scission of surface-bound CCCHCHCCC into surface-bound CCHCHCC and C2 on Ru(0001) / r2SCAN+rVV10//rev-vdW-DF2 (remark: the same calculation in rev-vdW-DF2 missed its lab check; the barrier may be too low, as DFT didn't follow the whole path) / forward activation barrier from the adsorbed reactant 1.25 eV
Mo(321)-mediated conversion of the SiOC(CH3)(CHC(CH3)(O)) adsorbate to acetylacetonate and Si adspecies, acac: acetylacetonate / r2SCAN+rVV10//rev-vdW-DF2 (remark: the same calculation in rev-vdW-DF2 missed its lab check) / forward activation barrier from the adsorbed reactant 0.05 eV